With r2SCAN+rVV10, we obtain for EtOH adsorbed on fluorinated bixbyite In2O3(111), with 10.1 F per nm² (coverage 0.56 per nm², intact) (remark: one of several forms of this termination; a bond of the surface opens) a net Bader charge on the adsorbate of 0.09 e and a vacuum level shift on adsorption of -0.53 eV.
With rev-vdW-DF2, we obtain for SiH₂I on silicon-terminated tetragonal MoSi₂(112) with a pre-existing C₆H₆ coverage of 1.8 per nm² (1.65 nm² cell) a net Bader charge on the adsorbate of -0.32 e, a work function change on adsorption of 0.15 eV and a highest harmonic wavenumber of the adsorbate of 2057 cm-1.
With rev-vdW-DF2, we obtain for SiH₂CH₃ on CH₂CHCH₂-covered, Si-terminated CoSi₂(111) (CH₂CHCH₂ coverage 6.3 nm⁻²) (1.12 nm² cell) (remark: the surface itself rearranges; the layer rearranges into a higher form than its reference, and a lower one may exist; the search may have missed a lower arrangement of the layer) a net Bader charge on the adsorbate of -0.05 e, a work function change on adsorption of -0.04 eV and a highest harmonic wavenumber of the adsorbate of 3059 cm-1.
Calculations on CNH adsorbed on the (100) facet of NiAl with Al as the terminating layer with rev-vdW-DF2 yield a net Bader charge on the adsorbate of -2.54 e, a work function change on adsorption (one adsorbate per 1.0 nm²) of -0.24 eV and a highest harmonic wavenumber of the adsorbate of 3353 cm-1.
Calculations on HCl adsorbed on Al-terminated θ-CuAl2(001) precovered with 19.2 H per nm² (1.46 nm² cell) with rev-vdW-DF2 yield a net Bader charge on the adsorbate of -0.03 e, a work function change on adsorption of 0.25 eV and a highest harmonic wavenumber of the adsorbate of 2681 cm-1.
With rev-vdW-DF2, we obtain for carbon atom adsorbed on Al/Co-terminated CoAl (110) with Al precoverage of 14.3 per nm² (0.91 nm² cell) (remark: the surface itself rearranges) a net Bader charge on the adsorbate of -2.84 e, a work function change on adsorption of 0.03 eV and a highest harmonic wavenumber of the adsorbate of 812 cm-1.
Calculations on PtF₃ adsorbed on Si-terminated PtSi(011) (b < a < c) precovered with 12.7 Pt nm⁻² (1.58 nm² cell) with rev-vdW-DF2 (remark: the surface itself rearranges; a bond is so stretched that an adsorbate may be little more than its pieces; the layer rearranges into a lower form than its reference; an adsorbed state may be short-lived; the layer has a lower arrangement that the search missed; the layer is metastable) yield a net Bader charge on the adsorbate of -1.03 e, a work function change on adsorption of 0.58 eV and a highest harmonic wavenumber of the adsorbate of 550 cm-1.
Calculations on the CH₃N(CH)CH₃ adsorbate on the Al/Ru-terminated RuAl(110) facet with rev-vdW-DF2 yield a net Bader charge on the adsorbate of -0.65 e, a work function change on adsorption (one adsorbate per 1.01 nm²) of -0.79 eV and a highest harmonic wavenumber of the adsorbate of 3020 cm-1.
With rev-vdW-DF2, we obtain for NiCp adsorbed on Si-terminated NiSi2(111) precovered with 15.6 Ni per nm² (1.15 nm² cell) a net Bader charge on the adsorbate of -0.02 e, a work function change on adsorption of -0.58 eV and a highest harmonic wavenumber of the adsorbate of 3155 cm-1.
With rev-vdW-DF2, we obtain for CH₃CH₂I/Mo(110) with 2.3 EtCp nm⁻² preadsorbed (1.75 nm² cell) a net Bader charge on the adsorbate of -0.19 e, a work function change on adsorption of 0.00 eV and a highest harmonic wavenumber of the adsorbate of 3046 cm-1.
Calculations on SiF₄/α-cristobalite SiO₂(101) with 4.9 F nm⁻² (coverage 0.61 per nm², intact) with r2SCAN+rVV10 yield a net Bader charge on the adsorbate of -0.01 e and a vacuum level shift on adsorption of -0.03 eV.
Calculations on AlMe2(OiPr) adsorbed on Si(111), with one CH3 on each top Si atom (coverage 0.87 per nm², intact) with r2SCAN+rVV10 yield a net Bader charge on the adsorbate of -0.01 e and a vacuum level shift on adsorption of 0.11 eV.
With r2SCAN+rVV10, we obtain for HfI₄ adsorbed on the clean m-ZrO₂(-111) surface (coverage 0.75 per nm², intact) a net Bader charge on the adsorbate of -0.04 e and a vacuum level shift on adsorption of 1.01 eV.
With r2SCAN+rVV10, we obtain for Sn(NMe2)4 adsorbed on bare monoclinic HfO2(001) (coverage 0.95 per nm², intact) (remark: the clean slab may have lower forms) a net Bader charge on the adsorbate of 0.12 e and a vacuum level shift on adsorption of -0.82 eV.
With rev-vdW-DF2, we obtain for OOH adsorbed on the Ru(0001) surface precovered with 11.8 × 10^14 O atoms/cm² (1.02 nm² cell) (remark: an adsorbed state may be short-lived) a net Bader charge on the adsorbate of -0.43 e, a work function change on adsorption of -0.34 eV and a highest harmonic wavenumber of the adsorbate of 3561 cm-1.
With rev-vdW-DF2, we obtain for Sc(cyclo[C(CH2)CHCHCHCH])(MeCp)2 adsorbed on Sc/Si-terminated ScSi(010) (axes c < a < b) (remark: an adsorbate's ring lies on the surface, and has nearly left its metal) a net Bader charge on the adsorbate of -1.21 e, a work function change on adsorption (one adsorbate per 1.6 nm²) of -0.07 eV and a highest harmonic wavenumber of the adsorbate of 3155 cm-1.
With r2SCAN+rVV10, we obtain for NH₂ on clean B3 (zinc-blende) ZnS(110) (coverage 0.82 per nm², intact) a net Bader charge on the adsorbate of -0.01 e, a vacuum level shift on adsorption of -0.46 eV and a magnitude of the adsorbate's Hirshfeld spin moment of 0.83 μB.
Calculations on cyclo[CCHCHCHCH] adsorbed on Ni-terminated δ-Ni2Si(100) (axes b < a < c) precovered with 15.3 Si per nm² (1.05 nm² cell) with rev-vdW-DF2 yield a net Bader charge on the adsorbate of -1.30 e, a work function change on adsorption of -0.29 eV and a highest harmonic wavenumber of the adsorbate of 3127 cm-1.
With r2SCAN+rVV10, we obtain for HCOOH on the fluorinated rutile TiO₂(110) surface carrying 5.2 terminal and 5.2 bridging F atoms per nm² (coverage 0.87 per nm², intact) (remark: the surface is metastable, as it has a lower form) a net Bader charge on the adsorbate of 0.12 e and a vacuum level shift on adsorption of -0.86 eV.
With rev-vdW-DF2, we obtain for H* on O-precovered (10.3 nm⁻²) Ru/Si-terminated CsCl-type RuSi(110) (0.97 nm² cell) (remark: the surface itself rearranges; the layer has a lower arrangement that the search missed; may include a further rebuilding of the surface) a net Bader charge on the adsorbate of -0.12 e, a work function change on adsorption of -0.06 eV and a highest harmonic wavenumber of the adsorbate of 1884 cm-1.
Calculations on Co(Me-amd)2 adsorbed on Co/Si-terminated CoSi(100) precovered with 2.6 Me-amd per nm² (1.56 nm² cell, Me-amd: N,N'-dimethylacetamidinate) with rev-vdW-DF2 (remark: the surface itself rearranges; the layer rearranges into a higher form than its reference, and a lower one may exist) yield a net Bader charge on the adsorbate of -1.11 e, a work function change on adsorption of -0.31 eV and a highest harmonic wavenumber of the adsorbate of 3099 cm-1.
With rev-vdW-DF2, we obtain for CH₃O on CO-precovered Ir(111) (3.9 CO/nm²) (1.03 nm² cell) a net Bader charge on the adsorbate of -0.37 e, a work function change on adsorption of -0.37 eV and a highest harmonic wavenumber of the adsorbate of 3011 cm-1.
Calculations on atomic Cl adsorbed on Al/Ir-terminated IrAl(110) precovered with 7.8 Cl per nm² (1.02 nm² cell) with rev-vdW-DF2 (remark: the layer rearranges into a higher form than its reference, and a lower one may exist) yield a net Bader charge on the adsorbate of -0.77 e, a work function change on adsorption of 0.57 eV and a highest harmonic wavenumber of the adsorbate of 305 cm-1.
Calculations on atomic F adsorbed on Rh(111) precovered with 9.9 F per nm² (1.01 nm² cell) with rev-vdW-DF2 yield a net Bader charge on the adsorbate of -0.51 e, a work function change on adsorption of 0.11 eV and a highest harmonic wavenumber of the adsorbate of 523 cm-1.
With r2SCAN+rVV10, we obtain for Si₂Cl₆ on GaN(0001) with the top Ga atoms 75% OH- and 25% H₂O-covered (coverage 0.95 per nm², intact) (remark: partly dissociated, with a bond stretched by over 18%; the slab has an unscreened polarization field; the surface is metastable, as it has a lower form; at best metastable, as a reacted form is lower in r2SCAN+rVV10; a bond of the surface opens) a net Bader charge on the adsorbate of 0.09 e and a vacuum level shift on adsorption of 1.25 eV.
Calculations on AlCl3I adsorbed on Al/Cu-terminated η2-CuAl(001) (axes b < c < a) with rev-vdW-DF2 (remark: some starts fell apart, so it may be short-lived) yield a net Bader charge on the adsorbate of -1.25 e, a work function change on adsorption (one adsorbate per 1.23 nm²) of 0.45 eV and a highest harmonic wavenumber of the adsorbate of 340 cm-1.
Calculations on BH₂ on Pt(111) with rev-vdW-DF2 (remark: some starts fell apart, so it may be short-lived) yield a net Bader charge on the adsorbate of 0.36 e, a work function change on adsorption (one adsorbate per 1.29 nm²) of -0.21 eV and a highest harmonic wavenumber of the adsorbate of 1795 cm-1.
With r2SCAN+rVV10, we obtain for adsorbed Si₂Cl₆ on fluorinated bixbyite-phase Y₂O₃(111) with a bridging F density of 3.1 nm⁻² (coverage 0.52 per nm², intact) (remark: at best metastable, as a reacted form is lower in r2SCAN+rVV10) a net Bader charge on the adsorbate of -0.04 e and a vacuum level shift on adsorption of 0.76 eV.
Calculations on AlH(CH₃)₂ adsorbed on Al-terminated Al₃Ti(110) precovered with 10.0 Cl per nm² (1.4 nm² cell) with rev-vdW-DF2 (remark: the surface itself rearranges; an adsorbed state may be short-lived; the layer has a lower arrangement that the search missed; may include a further rebuilding of the surface) yield a net Bader charge on the adsorbate of 0.05 e, a work function change on adsorption of 0.04 eV and a highest harmonic wavenumber of the adsorbate of 3040 cm-1.
With r2SCAN+rVV10, we obtain for InMe3 adsorbed on bare α-Al2O3(1-102) (coverage 0.82 per nm², intact) a net Bader charge on the adsorbate of -0.06 e and a vacuum level shift on adsorption of -0.41 eV.
Calculations on TaI adsorbed on Al-terminated Al₃Ta(110) precovered with 9.3 C per nm² (1.4 nm² cell) with rev-vdW-DF2 (remark: the surface itself rearranges; the layer rearranges into a lower form than its reference; the layer has a lower arrangement that the search missed; the search may have missed a lower arrangement of the layer; may include a further rebuilding of the surface) yield a net Bader charge on the adsorbate of 0.94 e, a work function change on adsorption of 0.06 eV and a highest harmonic wavenumber of the adsorbate of 194 cm-1.
With rev-vdW-DF2, we obtain for AlCl3 adsorbed on Al/Rh-terminated RhAl(110) precovered with 15.8 Al per nm² (1.01 nm² cell) (remark: the surface itself rearranges) a net Bader charge on the adsorbate of -1.19 e, a work function change on adsorption of 0.57 eV and a highest harmonic wavenumber of the adsorbate of 494 cm-1.